[DFT-PBEsol] BaPt4Al6 in P-6m2, neutral Al vacancy (11-fold site), 33-atom cell, from the pure elements: ΔE_f = 2.58 eV
[r2SCAN+rVV10] In₆Zr in No. 225, neutral H interstitial, supercell of 28 atoms, under indium-rich conditions: ΔE_f = 0.61 eV
[DFT-HSE06] Cu₄RhSc in No. 216, neutral Sc antisite on the Rh site, relative to the pure elements, supercell of 24 atoms (remark: doubtful: it includes the strain energy of another functional's geometry): ΔE_f = 0.70 eV
[r2SCAN+rVV10] FeH₆MgRb₂ in No. 164, neutral Fe self-interstitial, relative to the pure elements, supercell of 60 atoms (remark: doubtful: it includes the strain energy of another functional's geometry): ΔE_f = 3.66 eV